DFT results

- CrMo2W (F-43m), (110) slab, t_film = 6.5 Å: PBEsol (remark: doubtful) specific surface energy 3.37 J/m^2
- AgCuLiPS4 (Aem2): r2SCAN volume 19.4 Å3/atom
- AsSSc2 (R-3m), Mo_Sc defect, sublattice concentration 1/14: r2SCAN+SOC DOS near EF (about ±0.4 eV) 0.359 states/eV per atom
- Sc2ZnGa (Fm-3m), (110) surface, 7.0 Å film: N12 calculated energy band gap 0.00 eV